DFT results

Q: What does ωB97M-V/SMD//B3LYP-D4 give for the Si-N bond-breaking reaction in wet etching of silicon nitride (modeled as a Si(NH2)3-NHSiH3 cluster) by aqueous OH⁻ with N(CH3)4⁺ (3 additional explicit water molecules, 1 M preassociated etchant, associative pathway) (remark: this method missed its lab check)?
A: The ΔE(IM3, adduct) relative to separated reactants is -11.5 kJ mol⁻¹, the electronic energy change from the separated reactants to the fourth transition state (transfer of hydrogen) is -6.4 kJ mol⁻¹, the electronic energy of the fourth intermediate (an adduct) with respect to the isolated reactants is -23.8 kJ mol⁻¹, the electronic energy of TS5 (Si–N bond cleavage) relative to the separated reactants is -6.5 kJ mol⁻¹ and the electronic energy of the product complex relative to the isolated reactants is -90.6 kJ mol⁻¹.

Task: estimate the ωB97M-V/SMD//B3LYP-D4 result for silicon nitride Si-N hydrolysis (aqueous, H2PO4⁻-assisted, cluster model Si(NH2)3-NHSiH3) (3 added explicit waters, c(etchant) = 1 mol/L, along the associative path) (remark: this method missed its lab check).
Answer: ΔE(IM3, adduct) relative to separated reactants -84.9 kJ mol⁻¹, ΔEel(separated reactants → TS4, Si–N scission) -59.8 kJ mol⁻¹ and electronic energy of the product complex relative to the isolated reactants -80.1 kJ mol⁻¹

Task: estimate the ωB97M-V/SMD//B3LYP-D4 result for the cleavage of the Si–Ge bond by aqueous HF2⁻ in the SiH(GeH3)(OH)-GeH3 cluster model of SiGe (3 added explicit waters, c(etchant) = 1 mol/L, along the associative path) (remark: this method missed its lab check).
Answer: electronic energy of the third intermediate relative to the separated reactants (with the bond broken and a new group on the center) -37.0 kJ/mol, electronic energy change from the separated reactants to the fourth transition state (transfer of hydrogen) -27.9 kJ mol⁻¹ and electronic energy of the product complex relative to the isolated reactants -149.8 kJ mol⁻¹

Task: estimate the ωB97M-V/SMD//B3LYP-D4 result for Y silicate Y-O scission by H2O2(aq) (cluster model Y(OH)2(H2O)-OSi(OH)3, no O-O scission) (explicit solvation by 3 further H2O, 1 mol dm⁻³ etchant, mechanism in which the metal first coordinates the new ligand) (remark: this method missed its lab check; includes the metal's uptake of water; the metal may hold too few waters; forms with a further bridge, which can be much lower, were left out).
Answer: electronic energy of the third intermediate relative to the separated reactants (with the bond whole and a new group other than water on the metal) -107.5 kJ/mol, ΔEel(separated reactants → TS4, Y–O scission) -84.5 kJ mol⁻¹ and electronic energy of the product complex relative to the isolated reactants -100.5 kJ mol⁻¹

Task: estimate the ωB97M-V/SMD//B3LYP-D4 result for the aqueous cleavage of the Si-O bond of Si(OH)3-OSiH3 (a cluster model of SiO2) by water (helped by acetic acid) (3 added explicit waters, c(etchant) = 1 mol/L, along the associative path) (remark: this method missed its lab check).
Answer: ΔE(IM3, adduct) relative to separated reactants 0.5 kJ mol⁻¹, ΔEel(separated reactants → TS4, Si–O scission) 9.1 kJ mol⁻¹ and electronic energy of the product complex relative to the isolated reactants -38.4 kJ mol⁻¹

Task: estimate the ωB97M-V/SMD//B3LYP-D4 result for the aqueous cleavage of the Y-O bond of Y(OH)F(H2O)-OY(OH)2(H2O) (a cluster model of Y2O3) by H3PO4 (3 further explicit waters, etchant at 1 mol/L, a path on which the metal first binds the new group) (remark: this method missed its lab check; includes the metal's uptake of water; the metal may hold too few waters; forms with a further bridge, which can be much lower, were left out).
Answer: electronic energy of the third intermediate relative to the separated reactants (with the bond whole and a new group other than water on the metal) -252.6 kJ/mol and electronic energy of the product complex relative to the isolated reactants -244.1 kJ mol⁻¹

Task: estimate the ωB97M-V/SMD//B3LYP-D4 result for the aqueous cleavage of the Si-O bond of SiF3-OSi(OH)3 (a cluster model of SiO2) by HF with acetic acid (3 further explicit waters, etchant at 1 mol/L, its parts already together, associative path) (remark: this method missed its lab check).
Answer: ΔE(IM3, adduct) relative to separated reactants -81.0 kJ mol⁻¹, ΔEel(separated reactants → TS4, Si–O scission) -60.6 kJ mol⁻¹ and electronic energy of the product complex relative to the isolated reactants -76.6 kJ mol⁻¹

Q: What does ωB97M-V/SMD//B3LYP-D4 give for the aqueous reaction of H3PO4 with Si(NH2)3–NHSiF3 (a molecular model of silicon nitride) to cleave the Si–N linkage (3 added explicit waters, c(etchant) = 1 mol/L, along the associative path) (remark: this method missed its lab check)?
A: The ΔE(IM3, adduct) relative to separated reactants is -98.9 kJ mol⁻¹, the ΔEel(separated reactants → TS4, Si–N scission) is -88.9 kJ mol⁻¹ and the electronic energy of the product complex relative to the isolated reactants is -135.1 kJ mol⁻¹.

Q: What does ωB97M-V/SMD//B3LYP-D4 give for the aqueous cleavage of the Si-N bond of Si(NH2)2F-NHSiH3 (a cluster model of silicon nitride) by HCl (3 further explicit waters, etchant at 1 mol/L, its parts already together, associative path) (remark: this method missed its lab check)?
A: The ΔE(IM3, adduct) relative to separated reactants is -132.8 kJ mol⁻¹, the electronic energy of the fourth transition state relative to the separated reactants (Si-Cl forms) is -73.3 kJ/mol, the electronic energy of the fourth intermediate (an adduct) with respect to the isolated reactants is -85.4 kJ mol⁻¹, the electronic energy of TS5 (Si–N bond cleavage) relative to the separated reactants is -58.0 kJ mol⁻¹ and the electronic energy of the product complex relative to the isolated reactants is -100.3 kJ mol⁻¹.

Task: estimate the ωB97M-V/SMD//B3LYP-D4 result for the aqueous cleavage of the Si-N bond of Si(NH2)2F-NHSiH3 (a cluster model of silicon nitride) by NH2O⁻ (3 further explicit waters, etchant at 1 mol/L, associative path) (remark: this method missed its lab check).
Answer: ΔE(IM3, adduct) relative to separated reactants -77.4 kJ mol⁻¹, electronic energy change from the separated reactants to the fourth transition state (transfer of hydrogen) -49.1 kJ mol⁻¹, electronic energy of the fourth intermediate (an adduct) with respect to the isolated reactants -60.5 kJ mol⁻¹ and electronic energy of the product complex relative to the isolated reactants -113.7 kJ mol⁻¹

Task: estimate the ωB97M-V/SMD//B3LYP-D4 result for Si–N bond cleavage by aqueous HF2⁻ in the silicon nitride cluster model Si(NH2)2(OH)-NHSiH3 (3 added explicit waters, c(etchant) = 1 mol/L, along the associative path) (remark: this method missed its lab check).
Answer: ΔE(IM3, adduct) relative to separated reactants -78.4 kJ mol⁻¹, ΔEel(separated reactants → TS4, Si–N scission) -75.1 kJ mol⁻¹ and electronic energy of the product complex relative to the isolated reactants -126.6 kJ mol⁻¹

Task: estimate the ωB97M-V/SMD//B3LYP-D4 result for the silicon nitride wet-etch step in which water, aided by H3PO4, cleaves the Si-N bond of the model cluster Si(NH2)F2-NHSiH3 in aqueous solution (3 added explicit waters, c(etchant) = 1 mol/L, along the associative path) (remark: this method missed its lab check).
Answer: ΔE(IM3, adduct) relative to separated reactants -138.1 kJ mol⁻¹, electronic energy change from the separated reactants to the fourth transition state (transfer of hydrogen) -135.4 kJ mol⁻¹, electronic energy of the fourth intermediate (an adduct) with respect to the isolated reactants -150.5 kJ mol⁻¹, electronic energy of TS5 (Si–O bond cleavage) relative to the separated reactants -82.8 kJ mol⁻¹, electronic energy of INT5 (adduct) relative to the isolated reactants -112.6 kJ mol⁻¹ and electronic energy of the sixth transition state relative to the separated reactants (Si-O forms) -87.3 kJ/mol